Computed values

ordered Mg₀.₄Zn₀.₆Se (space group I4̄m2), (100)-oriented surface, 4.1 Å slab by DFT (r2SCAN) -> calculated band gap 3.09 eV
Zn3Hg2Se2Te3 (space group Cm) by hybrid DFT (HSE06) -> volume 29.0 Å³ per atom
Ga₂AlN₂P (space group P6₃mc), Hg substitutional on Ga (Hg_Ga) (3-fold site), with 6.25% mercury by DFT (r2SCAN) -> lattice constant a 3.363 Å, lattice constant c 16.92 Å, mean distance from the doped site to its 3 nearest neighbours 2.289 Å, change in volume per atom 1.097 %
Sc₂ZrS₃ (space group P6₃/mmc), neutral vacant Zr site (Va_Zr), pure-element reservoirs, 36-atom supercell by DFT (PBEsol) -> defect formation energy 1.43 eV
Ca₂Pd₆Sn (space group P3̄), neutral interstitial O (Oᵢ), pure-element reservoirs, 27-atom supercell by TM (remark: doubtful: it includes the strain energy of another functional's geometry) -> defect formation energy -1.58 eV
Sr₅Pd₂Ag (space group Fmmm), neutral interstitial N (Nᵢ), 32-atom simulation cell by DFT (r2SCAN) -> largest shift of a host atom 0.263 Å
TiWCo3Al3 (space group P-4m2), Cr substituting for W, 1 in 4 by MACE-MPA-0 (machine-learned potential) -> substitution energy 0.10 eV
Hf₂ZrTaS₈ (space group Cm), N substitutional on S (N_S) (site 6 of 8), site fraction 1/16 by r2SCAN+rVV10 -> substitution energy 0.37 eV